According to GGA-PBEsol, Ru$_{48}$Mo$_{12}$N$_{40}$ as a non-crystalline solid (structure obtained by quenching the liquid) (remark: some light atoms bonded to each other; not fully relaxed; a learned potential made the glass) has a typical distance from Mo to the nearest Mo of 3.10 Å, a typical distance from Mo to the nearest N of 1.97 Å, a typical distance from Mo to the nearest Ru of 2.67 Å, a typical distance from N to the nearest N of 2.69 Å, a typical distance from N to the nearest Ru of 1.95 Å and a typical distance from Ru to the nearest Ru of 2.58 Å.